Calculations on hafnium manganese silicide (Hf2Mn3Si) (P63/mmc) with r²SCAN yield a bulk modulus B0 of 112 GPa.
Calculations on neodymium terbium sulfide (NdTbS3) (Pnma) with r²SCAN yield a bulk modulus B0 of 84 GPa.
Calculations on cobalt zinc silicide (Co2ZnSi) (Fm-3m) with r²SCAN yield a bulk modulus B0 of 214 GPa.
Calculations on strontium osmium hydride (Sr2OsH6) (Fm-3m) with r²SCAN yield a bulk modulus B0 of 54 GPa.
With PBEsol, we obtain for CaAgSn (P-6m2) a bulk modulus B0 of 56 GPa.
With r²SCAN, we obtain for intermetallic TiW (Fd-3m) a bulk modulus B0 of 180 GPa.
With r²SCAN, we obtain for calcium silver germanide (Ca3Ag2Ge) (P-3m1) a bulk modulus B0 of 45 GPa.
With r²SCAN, we obtain for ZrTi7N8 (Fm-3m) a bulk modulus B0 of 289 GPa.
Calculations on titanium tantalum germanide (Ti2TaGe2) (P4/mbm) with r²SCAN yield a bulk modulus B0 of 163 GPa.
Calculations on magnesium zinc sulfide (MgZn2S3) (Cmc21) with r2SCAN+rVV10 yield a bulk modulus B0 of 73 GPa.
Calculations on Au3In (Pmmn) with r²SCAN yield a bulk modulus B0 of 127 GPa.
With r2SCAN+U, we obtain for sodium copper oxide (NaCuO2) (C2/m) a bulk modulus B0 of 73 GPa.